Simulation summary

Crystal	Case	Functional	Remark	Result
the gas-phase ligand exchange Co(Me-amd)2 + BH3 → CoH(Me-amd) + BH2N(C(CH3)(NCH3))(CH3)	Me-amd: N,N'-dimethylacetamidinate	transition-state theory with Eckart tunneling on r2SCAN-D4//ωB97X-D3(BJ)	not checked against measurements; in ωB97M-V at 300 °C it's limited by collisions, so only an upper bound; a far lower saddle may exist; overstated, as the saddle lies below the reactants; the pair may be trapped as a complex; a second search found a slower path, over a saddle	log10(k∞/cm³ molecule⁻¹ s⁻¹) at 100 °C -9.2; log10(k∞/cm³ molecule⁻¹ s⁻¹) at 200 °C -9.2; log10(k∞/cm³ molecule⁻¹ s⁻¹) at 300 °C -9.1; log10(k∞/cm³ molecule⁻¹ s⁻¹) at 400 °C -9.1
the gas-phase ligand exchange MoCl5 + Al(N(CH3)2)3 → Mo(N(CH3)2)Cl4 + Al(N(CH3)2)2Cl	-	transition-state theory with Eckart tunneling on r2SCAN-D4//ωB97X-D3(BJ)	not checked against measurements; in ωB97M-V at 300 °C it's limited by collisions, so only an upper bound; overstated, as the saddle lies below the reactants	log10(k∞/cm³ molecule⁻¹ s⁻¹) at 100 °C -9.7; log10(k∞/cm³ molecule⁻¹ s⁻¹) at 200 °C -9.6; log10(k∞/cm³ molecule⁻¹ s⁻¹) at 300 °C -9.6; log10(k∞/cm³ molecule⁻¹ s⁻¹) at 400 °C -9.5
gas-phase reaction HN(CH3)2 + SiCl(OSiH3)3 → HCl + Si(OSiH3)3(N(CH3)2)	second reactant: a molecular model of a chloride; surface modeled: silica	transition-state theory with Eckart tunneling on PW6B95-D3(BJ)//ωB97X-D3(BJ)	not checked against measurements; overstated, as the saddle lies below the reactants	log10(k∞/cm³ molecule⁻¹ s⁻¹) at 100 °C -17.9; log10(k∞/cm³ molecule⁻¹ s⁻¹) at 200 °C -17.6; log10(k∞/cm³ molecule⁻¹ s⁻¹) at 300 °C -17.3; log10(k∞/cm³ molecule⁻¹ s⁻¹) at 400 °C -17.0
the gas-phase ligand exchange Pt(CH3)2F4 + Al(CH3)3 → Pt(CH3)3F3 + Al(CH3)2F	-	transition-state theory with Eckart tunneling on ωB97M-V//ωB97X-D3(BJ)	not checked against measurements; the pair may be trapped as a complex	log10(k∞/cm³ molecule⁻¹ s⁻¹) at 100 °C -22.2; log10(k∞/cm³ molecule⁻¹ s⁻¹) at 200 °C -20.9; log10(k∞/cm³ molecule⁻¹ s⁻¹) at 300 °C -20.0; log10(k∞/cm³ molecule⁻¹ s⁻¹) at 400 °C -19.3
gas-phase protolytic ligand exchange between MoI4 and HN(CH3)2 forming Mo(N(CH3)2)I3 and HI	-	transition-state theory with Eckart tunneling on PBE0-D3(BJ)//ωB97X-D3(BJ)	the same calculation in ωB97M-V missed its lab check on rates	log10(k∞/cm³ molecule⁻¹ s⁻¹) at 100 °C -16.9; log10(k∞/cm³ molecule⁻¹ s⁻¹) at 200 °C -16.2; log10(k∞/cm³ molecule⁻¹ s⁻¹) at 300 °C -15.7; log10(k∞/cm³ molecule⁻¹ s⁻¹) at 400 °C -15.4
the gas-phase oxidative addition Rh(C2H4)2(acac) + H2S → RhH(C2H4)2(acac)(SH)	acac: acetylacetonate	transition-state theory with Eckart tunneling on ωB97M-V//ωB97X-D3(BJ)	this method missed its lab check on rates; may be far slower at low pressure	log10(k∞/cm³ molecule⁻¹ s⁻¹) at 100 °C -22.7; log10(k∞/cm³ molecule⁻¹ s⁻¹) at 200 °C -20.6; log10(k∞/cm³ molecule⁻¹ s⁻¹) at 300 °C -19.3; log10(k∞/cm³ molecule⁻¹ s⁻¹) at 400 °C -18.2
homogeneous gas-phase protolytic reaction between Nb(CH3O)Cl4 and CH3OH producing Nb(CH3O)2Cl3 and HCl	-	transition-state theory with Eckart tunneling on r2SCAN-D4//ωB97X-D3(BJ)	the same calculation in ωB97M-V missed its lab check on rates; overstated, as the saddle lies below the reactants	log10(k∞/cm³ molecule⁻¹ s⁻¹) at 100 °C -12.7; log10(k∞/cm³ molecule⁻¹ s⁻¹) at 200 °C -13.1; log10(k∞/cm³ molecule⁻¹ s⁻¹) at 300 °C -13.3; log10(k∞/cm³ molecule⁻¹ s⁻¹) at 400 °C -13.5
homogeneous gas-phase protolytic reaction between BBr(NH2)2 and NH3 producing B(NH2)3 and HBr	-	transition-state theory with Eckart tunneling on ωB97M-V//ωB97X-D3(BJ)	this method missed its lab check on rates	log10(k∞/cm³ molecule⁻¹ s⁻¹) at 100 °C -16.3; log10(k∞/cm³ molecule⁻¹ s⁻¹) at 200 °C -15.7; log10(k∞/cm³ molecule⁻¹ s⁻¹) at 300 °C -15.3; log10(k∞/cm³ molecule⁻¹ s⁻¹) at 400 °C -15.0
Cu(iPr-amd) + O → Cu(CH3CH(CH2)NC(CH3)NCH(CH3)CH3) + OH (gas-phase abstraction)	iPr-amd: N,N'-diisopropylacetamidinate	transition-state theory with Eckart tunneling on ωB97M-V//ωB97X-D3(BJ)	not checked against measurements; in ωB97M-V at 300 °C it's limited by collisions, so only an upper bound; overstated, as the saddle lies below the reactants; the pair may be trapped as a complex	log10(k∞/cm³ molecule⁻¹ s⁻¹) at 100 °C -9.2; log10(k∞/cm³ molecule⁻¹ s⁻¹) at 200 °C -9.2; log10(k∞/cm³ molecule⁻¹ s⁻¹) at 300 °C -9.1; log10(k∞/cm³ molecule⁻¹ s⁻¹) at 400 °C -9.1
gas-phase silylation YCp3 + SiH4 → Y(SiH3)Cp2 + CpH	-	transition-state theory with Eckart tunneling on PBE0-D3(BJ)//ωB97X-D3(BJ)	not checked against measurements	log10(k∞/cm³ molecule⁻¹ s⁻¹) at 100 °C -27.5; log10(k∞/cm³ molecule⁻¹ s⁻¹) at 200 °C -24.3; log10(k∞/cm³ molecule⁻¹ s⁻¹) at 300 °C -22.3; log10(k∞/cm³ molecule⁻¹ s⁻¹) at 400 °C -20.8
gas-phase abstraction Co(EtCp)2 + CH3 → Co(cyclo[C(CHCH3)CHCHCHCH])(EtCp) + CH4	-	transition-state theory with Eckart tunneling on PW6B95-D3(BJ)//ωB97X-D3(BJ)	not checked against measurements	log10(k∞/cm³ molecule⁻¹ s⁻¹) at 100 °C -15.3; log10(k∞/cm³ molecule⁻¹ s⁻¹) at 200 °C -14.9; log10(k∞/cm³ molecule⁻¹ s⁻¹) at 300 °C -14.5; log10(k∞/cm³ molecule⁻¹ s⁻¹) at 400 °C -14.3
gas-phase protolysis Ti(CH3)2Cp2 + N2H4 → Ti(NH2NH)(CH3)2Cp + CpH	-	transition-state theory with Eckart tunneling on PW6B95-D3(BJ)//ωB97X-D3(BJ)	the same calculation in ωB97M-V missed its lab check on rates	log10(k∞/cm³ molecule⁻¹ s⁻¹) at 100 °C -27.4; log10(k∞/cm³ molecule⁻¹ s⁻¹) at 200 °C -24.6; log10(k∞/cm³ molecule⁻¹ s⁻¹) at 300 °C -22.8; log10(k∞/cm³ molecule⁻¹ s⁻¹) at 400 °C -21.4
the gas-phase oxidative addition Ru(PF3)4 + CH4 → RuH(CH3)(PF3)4	-	transition-state theory with Eckart tunneling on PW6B95-D3(BJ)//ωB97X-D3(BJ)	the same calculation in ωB97M-V missed its lab check on rates; may be far slower at low pressure	log10(k∞/cm³ molecule⁻¹ s⁻¹) at 100 °C -18.4; log10(k∞/cm³ molecule⁻¹ s⁻¹) at 200 °C -17.4; log10(k∞/cm³ molecule⁻¹ s⁻¹) at 300 °C -16.6; log10(k∞/cm³ molecule⁻¹ s⁻¹) at 400 °C -16.1
gas-phase SiH2Cl2 activation by Pt(CH3)2(CO)2 through oxidative addition to yield PtH(SiHCl2)(CH3)2(CO)2	-	transition-state theory with Eckart tunneling on PBE0-D3(BJ)//ωB97X-D3(BJ)	the same calculation in ωB97M-V missed its lab check on rates; may be far slower at low pressure	log10(k∞/cm³ molecule⁻¹ s⁻¹) at 100 °C -25.5; log10(k∞/cm³ molecule⁻¹ s⁻¹) at 200 °C -23.4; log10(k∞/cm³ molecule⁻¹ s⁻¹) at 300 °C -22.0; log10(k∞/cm³ molecule⁻¹ s⁻¹) at 400 °C -21.0
gas-phase formation of MoO2BrCl and BBr2Cl from MoO2Cl2 and BBr3 via ligand exchange	-	transition-state theory with Eckart tunneling on r2SCAN-D4//ωB97X-D3(BJ)	not checked against measurements	log10(k∞/cm³ molecule⁻¹ s⁻¹) at 100 °C -20.6; log10(k∞/cm³ molecule⁻¹ s⁻¹) at 200 °C -19.5; log10(k∞/cm³ molecule⁻¹ s⁻¹) at 300 °C -18.7; log10(k∞/cm³ molecule⁻¹ s⁻¹) at 400 °C -18.2
Ta(CH3O)5 + CH3 → Ta(CH3O)4(HCHO) + CH4 (abstraction, gas phase)	-	transition-state theory with Eckart tunneling on ωB97M-V//ωB97X-D3(BJ)	not checked against measurements	log10(k∞/cm³ molecule⁻¹ s⁻¹) at 100 °C -18.7; log10(k∞/cm³ molecule⁻¹ s⁻¹) at 200 °C -17.8; log10(k∞/cm³ molecule⁻¹ s⁻¹) at 300 °C -17.1; log10(k∞/cm³ molecule⁻¹ s⁻¹) at 400 °C -16.5
gas-phase oxidative addition CuCp + CH3OH → CuH(CH3O)Cp	-	transition-state theory with Eckart tunneling on CCSD(T)//ωB97X-D3(BJ)	the same calculation in ωB97M-V missed its lab check on rates; may be far slower at low pressure; its basis overbinds saddles with such heavy atoms, so the barrier is probably too low	log10(k∞/cm³ molecule⁻¹ s⁻¹) at 100 °C -20.7; log10(k∞/cm³ molecule⁻¹ s⁻¹) at 200 °C -19.2; log10(k∞/cm³ molecule⁻¹ s⁻¹) at 300 °C -18.2; log10(k∞/cm³ molecule⁻¹ s⁻¹) at 400 °C -17.4
gas-phase formation of Si(CH2CH3)3(CH3) and Zn(C2H5)(CH3) from Si(CH2CH3)2(CH3)2 and Zn(C2H5)2 via ligand exchange	-	transition-state theory with Eckart tunneling on ωB97M-V//ωB97X-D3(BJ)	not checked against measurements	log10(k∞/cm³ molecule⁻¹ s⁻¹) at 100 °C -47.0; log10(k∞/cm³ molecule⁻¹ s⁻¹) at 200 °C -40.6; log10(k∞/cm³ molecule⁻¹ s⁻¹) at 300 °C -36.4; log10(k∞/cm³ molecule⁻¹ s⁻¹) at 400 °C -33.4
gas-phase insertion pathway from Pt(CH3)2(CO)2 + SiF2 to Pt(SiF2CH3)(CH3)(CO)2	-	transition-state theory with Eckart tunneling on CCSD(T)//ωB97X-D3(BJ)	the same calculation in ωB97M-V missed its lab check on rates; may be far slower at low pressure; its basis overbinds saddles with such heavy atoms, so the barrier is probably too low	log10(k∞/cm³ molecule⁻¹ s⁻¹) at 100 °C -16.6; log10(k∞/cm³ molecule⁻¹ s⁻¹) at 200 °C -16.3; log10(k∞/cm³ molecule⁻¹ s⁻¹) at 300 °C -16.0; log10(k∞/cm³ molecule⁻¹ s⁻¹) at 400 °C -15.8
gas-phase ligand exchange NbH3Cp2 + AlH3 → NbH4Cp + AlH2Cp	-	transition-state theory with Eckart tunneling on ωB97M-V//ωB97X-D3(BJ)	not checked against measurements; in ωB97M-V at 300 °C it's limited by the products' separation, so only an upper bound	log10(k∞/cm³ molecule⁻¹ s⁻¹) at 100 °C -36.6; log10(k∞/cm³ molecule⁻¹ s⁻¹) at 200 °C -30.1; log10(k∞/cm³ molecule⁻¹ s⁻¹) at 300 °C -25.7; log10(k∞/cm³ molecule⁻¹ s⁻¹) at 400 °C -22.7
the gas-phase protolysis MoF6 + CH3CH2OH → Mo(CH3CH2O)F5 + HF	-	transition-state theory with Eckart tunneling on PW6B95-D3(BJ)//ωB97X-D3(BJ)	the same calculation in ωB97M-V missed its lab check on rates	log10(k∞/cm³ molecule⁻¹ s⁻¹) at 100 °C -20.3; log10(k∞/cm³ molecule⁻¹ s⁻¹) at 200 °C -19.1; log10(k∞/cm³ molecule⁻¹ s⁻¹) at 300 °C -18.3; log10(k∞/cm³ molecule⁻¹ s⁻¹) at 400 °C -17.8
the gas-phase silylation WOF4 + SiH2Cl2 → WO(SiHCl2)F3 + HF	-	transition-state theory with Eckart tunneling on r2SCAN-D4//ωB97X-D3(BJ) (ωB97X-V for some structures)	not checked against measurements	log10(k∞/cm³ molecule⁻¹ s⁻¹) at 100 °C -40.4; log10(k∞/cm³ molecule⁻¹ s⁻¹) at 200 °C -34.9; log10(k∞/cm³ molecule⁻¹ s⁻¹) at 300 °C -31.3; log10(k∞/cm³ molecule⁻¹ s⁻¹) at 400 °C -28.7
homogeneous gas-phase protolytic reaction between RhF6 and CH3OH producing Rh(CH3O)F5 and HF	-	transition-state theory with Eckart tunneling on PBE0-D3(BJ)//ωB97X-D3(BJ)	the same calculation in ωB97M-V missed its lab check on rates; in ωB97M-V at 300 °C it's limited by collisions, so only an upper bound; a structure keeps a stray imaginary mode; needs a change of spin, so may be far slower; overstated, as the saddle lies below the reactants	decadic logarithm of the limiting high-pressure rate constant k∞ in cm³ molecule⁻¹ s⁻¹ at 100 °C on the quartet potential energy surface -9.4; decadic logarithm of the limiting high-pressure rate constant k∞ in cm³ molecule⁻¹ s⁻¹ at 200 °C on the quartet potential energy surface -9.5; decadic logarithm of the limiting high-pressure rate constant k∞ in cm³ molecule⁻¹ s⁻¹ at 300 °C on the quartet potential energy surface -9.7; decadic logarithm of the limiting high-pressure rate constant k∞ in cm³ molecule⁻¹ s⁻¹ at 400 °C on the quartet potential energy surface -9.9
homogeneous gas-phase protolytic reaction between Ti(OH)3Br and H2O producing Ti(OH)4 and HBr	-	transition-state theory with Eckart tunneling on r2SCAN-D4//ωB97X-D3(BJ)	the same calculation in ωB97M-V missed its lab check on rates	log10(k∞/cm³ molecule⁻¹ s⁻¹) at 100 °C -14.9; log10(k∞/cm³ molecule⁻¹ s⁻¹) at 200 °C -14.6; log10(k∞/cm³ molecule⁻¹ s⁻¹) at 300 °C -14.4; log10(k∞/cm³ molecule⁻¹ s⁻¹) at 400 °C -14.3